Calculated properties

## corundum (Al2O3), Zn on the Al site next to Zn on the Al site, charge -1, spin 1/2, about C1 symmetry, nucleus: O with 2 Al at 1.86 to 1.96 Å and 2 Zn at 1.96 to 2.08 Å, with the most spin
HSE06 results
remark: HSE06, which gave the structure, may spread the hole too far
isotropic part of the ¹⁷O hyperfine tensor: -33.0 MHz
¹⁷O dipolar hyperfine coupling T (A∥ = a_iso + 2T): -79.1 MHz
¹⁷O CQ: -10.3 MHz
electric field gradient asymmetry parameter: 0.42
spin-up minus spin-down electron count in the atom's Voronoi cell: 0.479 electrons
l = 0 projected spin population in the atom's PAW sphere: 0.008 electrons